Simulation summary

[DFT-HSE06] rhombohedral rubidium praseodymium selenide RbPrSe₂ (space group R-3m), at 1 GPa: largest single-site spin moment (m_max) = 1.985 Bohr magnetons
[DFT-r2SCAN] CsCl-type CoSi (space group Pm-3m), -3% biaxial strain in the (001) plane (remark: doubtful): strain energy = 11.83 meV per atom, average in-plane stress (σxx + σyy)/2 (tensile > 0) = -2.866 GPa
[DFT-HSE06] cadmium silicon diphosphide chalcopyrite, -2.4% uniaxial strain along [110], other dimensions held: conduction-band effective mass = 0.32 m0
[DFT-r2SCAN] Pt5CuP (space group P4/mmm): formation energy from the elements = -0.28 eV per atom
[DFT-r2SCAN] monoclinic yttrium orthoarsenate (YAsO₄) (space group P2₁/c): conduction-band effective mass = 0.49 m0
[DFT-HSE06] hexagonal titanium sulfide Ti₂S (space group P6₃/mmc), on the lattice of Ti2Se: second-order elastic constant C33 = 244.1 GPa, second-order elastic constant C44 = 86.27 GPa, ν_VRH = 0.270, longitudinal sound velocity vl (polycrystalline) = 6.434 km s⁻¹, aggregate shear-wave velocity VS = 3.613 km s⁻¹, Debye temperature from elastic constants = 464.1 K
[DFT-PBEsol] tetragonal Ti₄Ru₅Al intermetallic (space group P4/mmm): mean atomic volume = 14.0 Å³/atom
[MS-B86bl] Pt4MgGa5 (space group Cm), -1% uniaxial strain along [001]: theoretical band gap Eg = 0.00 eV
[DFT-r2SCAN] cubic YAgCuPb intermetallic (space group F-43m): unit-cell parameter a = 6.924 Å, crystal density = 9.354 g/cm3, average nearest-neighbor distance = 2.998 Å
[DFT-HSE06] rhombohedral francium zinc phosphide Fr₄ZnP₂ (space group R-3m), on the lattice of Fr4CdP2: theoretical minimum direct band gap = 1.104 eV
[PET-OMAD-S (machine-learned potential)] cubic LaCu₅ intermetallic (space group F-43m): modulus of rigidity (Hill average) = 32.48 GPa, Young's modulus (Voigt–Reuss–Hill average) = 88.31 GPa, second-order elastic constant C11 = 145.4 GPa, second-order elastic constant C12 = 84.21 GPa, second-order elastic constant C44 = 33.82 GPa, ν_VRH = 0.359
[PET-OMAD-S (machine-learned potential)] K3VTe4 (space group I-43m): K0 = 15 GPa